Simulation summary

## cesium hydride(10-10) surface (P63/mmc), 14.9 Å thin film
DFT-PBEsol results
E_surf: 0.18 J m-2

## GeRuTa(11-20) surface (P-6m2), 8.5 Å thin film
GAM results
N(E) within ~0.2 eV of E_F: 1.033 states/eV per atom

## Cu8Ni3PdSi4 (Immm)
DFT-r2SCAN results
N(E) within ~0.4 eV of E_F: 0.338 states/eV per atom
excess enthalpy over a mechanical mixture of I4/mmm NiCu2Si and I4/mmm PdCu2Si: 5.415 meV atom⁻¹

## potassium niobate (Pm), La_K defect, 1/6 substitution
DFT-r2SCAN results
a: 4.009 Å
length of lattice vector b: 4.001 Å
unit cell dimension c: 4.012 Å
⟨d_NN⟩ (dopant site, 12-fold coordination): 2.750 Å
relative change in volume per atom: -1.114 %